Calculations on a barium dopant on a hafnium site (BaHf) in baddeleyite-type HfO2 (net spin 1 μB at charge -1 and 0 μB at charge -2) with hybrid DFT (HSE06) (remark: one charge is never the lowest (negative U); such energies were too low in their lab check) yield a vertical emission energy if radiative (electron capture at charge -1) of 2.56 eV and a vertical photoionization energy (electron release from charge -2) of 5.37 eV.